{"compound": "bare (101̄0) face of AlN", "system": "F atom (bonded to Al of the surface; the higher in binding energy of 2 such) of reacted hexafluorobutadiene (split into 3 × F (on Al) and C4F3 (on Al and N)), coverage 1.08 per nm²", "method": "r²SCAN ΔSCF on r²SCAN+rVV10 geometries", "remark": "its lab check passed, but had no case like this; other products may be lower", "F 1s binding energy (referenced to the vacuum level of the adsorbate-free surface, calibrated to one measured line) [eV]": 689.24}
{"compound": "reaction Rh(Me-amd)(CO)2* → Rh(Me-amd)(CO)* + CO* on Rh(111) precovered with 11.4 Al per nm²", "system": "1.57 nm² cell, Me-amd: N,N'-dimethylacetamidinate", "method": "r²SCAN+rVV10//rev-vdW-DF2", "remark": "the same calculation in rev-vdW-DF2 missed its lab check on clean surfaces' barriers; the layer has a lower arrangement that the search missed; the barrier may be far too high, as the path may not begin at the reactant's lowest pose; the surface itself rearranges; the search may have missed a lower arrangement of the layer; only an estimate, as no saddle converged; the slab's lower magnetic state isn't used; it binds differently on the clean surface", "ΔEa,app (covered − clean), with gas-phase reference states [eV]": 0.17}
{"compound": "gaseous V(OiPr)", "system": "name: isopropoxovanadium", "method": "binary-encounter-Bethe (BEB) theory on G0W0 levels//ωB97X-D3(BJ)", "remark": "not checked against measurements", "Maxwellian-averaged ionization rate coefficient at an electron temperature of 2 eV [m³/s]": 1.1e-15, "Maxwellian-averaged ionization rate coefficient at an electron temperature of 3 eV [m³/s]": 6e-15, "Maxwellian-averaged ionization rate coefficient at an electron temperature of 5 eV [m³/s]": 2.9e-14, "Maxwellian-averaged ionization rate coefficient at an electron temperature of 10 eV [m³/s]": 1.2e-13}
{"compound": "Al₃Hf", "space_group": "I4/mmm, tetragonal", "system": "freestanding 0.23-nm-thick (112)-oriented thin film, D022 structure, 1 atomic layer", "method": "PBEsol on rescaled r²SCAN geometries", "remark": "this method missed its lab check on elements' work functions; the relaxation wasn't fully converged", "work function [eV]": 4.14}
{"compound": "the intermediate in the aqueous cleavage of the Si-Cl bond of Si(SiH3)3-Cl (a cluster model of silicon after a halogen's etch) by HF", "system": "2 further explicit waters, etchant at 1 mol/L, associative path; at this point: adduct", "method": "ωB97M-V/SMD//B3LYP-D4", "Si-Cl Wiberg bond order (bond to the leaving group)": 0.30, "q_IAO(central Si) [e]": 0.43, "intrinsic atomic orbital (IAO) charge of the departing chlorine [e]": -0.68, "Wiberg bond order (WBO) of the new silicon–fluorine bond": 0.42}
{"compound": "non-crystalline In–Ga–Zn oxide with [In]:[Ga]:[Zn] = 1:2:1", "system": "O atom (neighbours Ga at 1.85 Å (which has 4 O), Ga at 2.08 Å (5 O), In at 2.12 Å (5 O); 2.16 Å from the defect) at an O vacancy (charge +2; the missing O was bonded to 1 In and 3 Ga; nearest metals In at 2.0 Å, Ga at 2.3 Å, Ga at 2.3 Å, Ga at 2.6 Å and Ga at 3.4 Å), 1 eV broadening, energy scale calibrated to ZnO's measured peak", "method": "r²SCAN with half a core hole", "remark": "not checked against measurements; a learned potential made the glass; includes a lasting rearrangement of the glass", "O K-edge absorption cross section at the 1st of 3 peaks [Mb]": 0.93, "O K-edge absorption cross section at the 2nd of 3 peaks [Mb]": 1.15, "σ_peak (O K-edge XAS, peak 3 of 3) [Mb]": 0.45}
{"compound": "a Si dangling bond (backed by three O) near the interface of SiO2 on Si(110)", "system": "4.3 Å into the amorphous SiO2 from interface 2, total charge 0, reaction: Si-H + HF → Si-F + H2", "method": "r²SCAN+rVV10", "remark": "one path at one site in one model; not checked against measurements", "energy of the transition state with respect to a lone neutral passivated site and a free HF molecule [eV]": 1.09, "energy of the final state with respect to the neutral passivated site alone and a free HF molecule [eV]": -1.48, "energy of the separated products relative to the separated reactants [eV]": -1.49}
{"compound": "hafnia (HfO₂)", "space_group": "Pca2₁, orthorhombic", "system": "complex of a Ti dopant on a Hf site and a native O interstitial, charge +1, spin 1/2, about C1 symmetry, nucleus: O with 1 O at 1.31 Å, 1 Ti at 2.16 Å and 1 Hf at 2.22 Å, part of the defect and with the most spin", "method": "HSE06", "remark": "this charge is never the stable one; the electron may be partly the host's own", "a_iso(¹⁷O) [MHz]": -44.4, "A_dip(¹⁷O) (A∥ = A_iso + 2A_dip) [MHz]": -90.0, "spin-up minus spin-down electron count in the atom's Voronoi cell [electrons]": 0.500, "l = 0 projected spin population in the atom's PAW sphere [electrons]": 0.008, "atomic p spin population ρp (PAW sphere) [electrons]": 0.430}